Task: estimate the ωB97X-D3(BJ) result for the transition state of the gas-phase ligand exchange SiH(CH3)3 + Si(CH3)3(N(CH3)2) → SiH(CH3)2(N(CH3)2) + Si(CH3)4 (reaction path with spin multiplicity 1).
Answer: interatomic distance R(Si-C) of the incipient bond 2.28 Å and Mayer bond index for the forming Si-C bond 0.56

Task: estimate the ωB97X-D3(BJ) result for the gas-phase protolysis SiCl3CH3 + HCl → SiCl4 + CH4.
Answer: reacting Si-C bond length in reactant 1 1.84 Å, first-reactant Mayer bond order for the Si–C bond that undergoes reaction 1.18, net charge on the Si atom in reactant 1 by Hirshfeld partitioning 0.36 e, length of the hydrogen–chlorine bond that reacts in the second reactant 1.28 Å and Mayer bond index for the H-Cl bond that reacts in the second reactant 0.99

Task: estimate the ωB97X-D3(BJ) result for the transition state for the gas-phase protolysis reaction SiCl(CH$_{3}$)(NH$_{2}$)$_{2}$ + NH$_{3}$ → SiCl(NH$_{2}$)$_{3}$ + CH$_{4}$ (reaction path with spin multiplicity 1).
Answer: bond-breaking Si···C distance 2.29 Å, order of the breaking silicon-carbon bond from Mayer analysis 0.57, bond-breaking H···N distance 1.24 Å, order of the breaking hydrogen-nitrogen bond from Mayer analysis 0.48, interatomic distance R(Si-N) of the incipient bond 1.84 Å and Mayer bond index for the forming Si-N bond 0.79

Q: What does B3LYP-D4/C-PCM give for the intermediate in the aqueous cleavage of the Si-C bond of Si(OSiH3)2(OH)-CH3 (a cluster model of a low-k organosilicate) by OH⁻ with N(CH3)4⁺ (3 further explicit waters, etchant at 1 mol/L, its parts already together, associative path; at this point: adduct)?
A: The Si(central)–C(leaving) bond length is 1.878 Å.

Task: estimate the B3LYP-D4/C-PCM result for the second transition state in the aqueous cleavage of the Si-C bond of SiF3-C≡CH (a cluster model of a low-k film, as made or after a plasma) by water (3 further explicit waters, in pure water, associative path; at this point: H transfer).
Answer: Si(central)–C(leaving) bond length 1.840 Å and magnitude of the imaginary frequency ν‡ 475 cm^-1